We ran r2SCAN+rVV10 on LuCs3As2 in Immm and found that its volume is 50 Å³ per atom.